Within DFT-r2SCAN, CoCu2Al3 (#42) is found to have a density of states N(E) averaged over approximately EF ± 0.2 eV of 0.439 states/eV per atom. Within DFT-r2SCAN, ordered Ta0.5Nb0.5N (#187) (+3.6% [1-100] uniaxial strain) is found to have a density of states N(E) averaged over approximately EF ± 0.2 eV of 0.043 states/eV per atom. Zn3CTe (#47) was studied in DFT-PBE, where its density of states N(E) averaged over approximately EF ± 0.2 eV equals 0.210 states/eV per atom. La2CuS4 (I4/mmm) was studied in DFT-r2SCAN, where its density of states N(E) averaged over approximately EF ± 0.2 eV equals 0.170 states/eV per atom. Within DFT (LDA), Ge2SbGaTe5 (#156) (-1.5% (0001) biaxial strain) is found to have a density of states N(E) averaged over approximately EF ± 0.2 eV of 0.333 states/eV per atom. Within LAK, rock-salt HfN (Fm-3m) (-3% uniaxial strain along [001]) is found to have a density of states N(E) averaged over approximately EF ± 0.2 eV of 0.286 states/eV per atom, an average vF of 11.20 10⁵ m/s, an E_strain of 19.18 meV per atom and a uniaxial stress (tension positive) of -18.15 GPa. IrCuAl6 (#187) (at a pressure of 7.5 GPa) was studied in WC, where its density of states N(E) averaged over approximately EF ± 0.2 eV equals 0.314 states/eV per atom. Within DFT-PBE, Hf2P3I3 (#6) (-0.8% (001) biaxial strain) is found to have a density of states N(E) averaged over approximately EF ± 0.2 eV of 0.206 states/eV per atom. K4ZnCSe (#160) was studied in DFT-PBE (remark: doubtful), where its density of states N(E) averaged over approximately EF ± 0.2 eV equals 0.082 states/eV per atom. Within LDA (VWN), ordered Sn3P0.5As1.5 (#166) (at a pressure of 2 GPa) (remark: doubtful) is found to have a density of states N(E) averaged over approximately EF ± 0.2 eV of 0.287 states/eV per atom. Within DFT-r2SCAN, Hf2CSi (#59) (at a pressure of 3 GPa) is found to have a density of states N(E) averaged over approximately EF ± 0.2 eV of 0.211 states/eV per atom. D019 Ti3Sn (#194) was studied in DFT-r2SCAN, where its density of states N(E) averaged over approximately EF ± 0.2 eV equals 0.950 states/eV per atom. Nb2Cr2CN (#99) (-1.5% (001) biaxial strain) was studied in SCAN, where its density of states N(E) averaged over approximately EF ± 0.2 eV equals 0.354 states/eV per atom. CoPt3GeSi3 (#6) was studied in DFT-PBEsol, where its density of states N(E) averaged over approximately EF ± 0.2 eV equals 0.286 states/eV per atom. YIr5 (#191) was studied in r²SCAN+SOC, where its density of states N(E) averaged over approximately EF ± 0.2 eV equals 1.135 states/eV per atom. Within DFT-PBE, W2B (#140) (-1% (001) biaxial strain) is found to have a density of states N(E) averaged over approximately EF ± 0.2 eV of 0.559 states/eV per atom, an E_strain of 4.138 meV per atom and a direction-averaged in-plane stress σip (positive for tension) of -5.457 GPa.